* Gd2YH4 (space group #164): r2SCAN meta-GGA volume per atom 15.7 Å^3/atom
* MnTcO4 (space group #13): r2SCAN meta-GGA total magnetic moment per atom 0.00 Bohr magnetons per atom